We ran r2SCAN on r2SCAN+rVV10 geometries on a surface Hf atom (bonded to 4 O, 2 F and H; 1.1 Å below the adsorbate-free surface's top heavy atom) beside intact adsorbed B2H6 on fluorinated monoclinic HfO2(001), with 7.6 bridging F per nm² (coverage 0.95 per nm²) (remark: one of several forms of this termination; the surface is metastable, as it has a lower form; at best metastable, as a reacted form is lower) and found that its ground-state Bader charge of Hf is 2.64 e and its Bader charge of Hf with the core hole (hole charge included) is 2.80 e.